Simulation summary

* KPuN2 (No. 166): r2SCAN meta-GGA density of states at the Fermi level 0.36 per eV per atom
* YCuAsO (No. 129): r2SCAN meta-GGA real permittivity ε′ at 633 nm 4.8, imaginary relative permittivity (2nk) at 633 nm 1.3